Calculated properties

- CsBeH<sub>3</sub> (C2/m): r²SCAN energy separation between the two highest valence bands 0.57 eV
- AlPS4 (P-1): r²SCAN+rVV10 energy separation between the two highest valence bands 0.06 eV